First-principles data

## Bi₂AsSe (space group R-3m, rhombohedral), neutral Bi monovacancy, supercell of 28 atoms
LAK results
density of states within about 0.4 eV of the Fermi level: 0.437 states/eV per atom

## W2TiMoTe8 (space group P3m1)
rev-vdW-DF2 results
density of states within about 0.4 eV of the Fermi level: 0.248 states/eV per atom

## BaPt₂As₂ (space group I4/mmm, tetragonal), neutral H interstitial defect, supercell of 25 atoms
BEEF-vdW results
density of states within about 0.4 eV of the Fermi level: 0.429 states/eV per atom

## Ti₅In (space group P-62m, hexagonal)
LDA results
density of states within about 0.4 eV of the Fermi level: 1.259 states/eV per atom

## Mn3Co4Si (space group I4/mmm)
LDA results
density of states within about 0.4 eV of the Fermi level: 0.730 states/eV per atom
spin polarisation near the Fermi level: 57.79 %
largest spin moment on one atom: 2.770 μB

## SrNi₄O₈ (space group R-3m, rhombohedral), Co replacing Ni (site 1 of 2), doped with 25% cobalt
mBEEF results
density of states within about 0.4 eV of the Fermi level: 0.386 states/eV per atom
spin polarisation near the Fermi level: 88.21 %
net spin moment of the cell: 1 μB
largest spin moment on one atom: 0.351 μB

## La₂FePdO₆ (space group R-3, rhombohedral), Ni replacing Pd, substitution level 1/4
HISS results
remark: not the ground state
density of states within about 0.4 eV of the Fermi level: 0.072 states/eV per atom
spin polarisation near the Fermi level: -100 %
net spin moment of the cell: 20 μB
largest spin moment on one atom: 4.134 μB

## V₄Mn₇NiGa₄ (space group P-43m, cubic)
BEEF-vdW results
remark: doubtful
density of states within about 0.4 eV of the Fermi level: 0.917 states/eV per atom
spin polarisation near the Fermi level: -18.38 %
largest spin moment on one atom: 2.058 μB

## Sr₂Rh₄InAs₃ (space group C222, orthorhombic)
HSE06 results
density of states within about 0.4 eV of the Fermi level: 0.407 states/eV per atom

## Ag₃Al₅ (space group P3m1, trigonal), Zn replacing Al (site 6 of 10), doped with 10% zinc
HSE12 results
density of states within about 0.4 eV of the Fermi level: 0.264 states/eV per atom

## InAlBSb3 (space group Imm2), neutral In vacancy, 30-atom cell
HSE06 results
density of states within about 0.4 eV of the Fermi level: 0.174 states/eV per atom

## Mn5Si3-type Zr₅Si₃ (space group P6₃/mcm, hexagonal), Cd replacing Si, substitution level 1/12
HSE06 results
density of states within about 0.4 eV of the Fermi level: 0.383 states/eV per atom

## TiPt₅P (space group P4/mmm, tetragonal), Hf replacing Ti, substitution level 1/4
r2SCAN results
density of states within about 0.4 eV of the Fermi level: 0.538 states/eV per atom

## Sc8C2N3 (space group C2/m), P substituting for C, 1 in 4
LDA results
density of states within about 0.4 eV of the Fermi level: 0.590 states/eV per atom

## TiS (space group P63/mmc), Sn substituting for Ti, 1 in 18
PBEsol results
density of states within about 0.4 eV of the Fermi level: 0.620 states/eV per atom

## PtCu8 (space group I4/mmm), neutral C interstitial, 27-atom cell
TM results
density of states within about 0.4 eV of the Fermi level: 0.318 states/eV per atom

## SrMg₂Sn₄ (space group P-1, triclinic)
HSE06 results
density of states within about 0.4 eV of the Fermi level: 0.319 states/eV per atom

## RuSn₂ (space group I4/mcm, tetragonal), Rh replacing Ru, substitution level 1/8
HSE06 results
density of states within about 0.4 eV of the Fermi level: 0.419 states/eV per atom

## Sr₃Mg₉Zn₂ (space group Immm, orthorhombic), neutral Sr monovacancy (17-fold site), supercell of 42 atoms
HSE12s results
density of states within about 0.4 eV of the Fermi level: 0.473 states/eV per atom

## SrIrNiZn (space group R3m, rhombohedral), neutral interstitial Ni, supercell of 32 atoms
LDA (VWN) results
density of states within about 0.4 eV of the Fermi level: 0.733 states/eV per atom

## MgYIr₄ (space group F-43m, cubic)
LDA results
density of states within about 0.4 eV of the Fermi level: 0.821 states/eV per atom

## BaCuSi (space group P2₁3, cubic), neutral Si antisite on the Cu site, supercell of 24 atoms
r²SCAN+SOC results
density of states within about 0.4 eV of the Fermi level: 0.512 states/eV per atom

## V3Cr (space group P4/mmm)
PBEsol results
density of states within about 0.4 eV of the Fermi level: 1.348 states/eV per atom

## Cu2ZrTe3 (space group C2/m), Br substituting for Te (next to 2 Cu and 2 Zr), 1 in 12
r2SCAN results
density of states within about 0.4 eV of the Fermi level: 0.245 states/eV per atom